Simulation summary

| compound | system | theory | remark | C_Q(⁷¹Ga) [MHz] |
|---|---|---|---|---|
| amorphous InGaZnO4 | Ga atom (bonded to 4 O; to 5 O without the defect; 2.36 Å from the defect) at an O vacancy (charge 0; the missing O was bonded to 2 In, 1 Ga and 1 Zn; nearest metals In at 2.0 Å, In at 2.1 Å, Ga at 2.4 Å, Zn at 2.4 Å and In at 3.2 Å) | LAK on r2SCAN geometries | such values missed their lab check; a learned potential made the glass | -13.5 |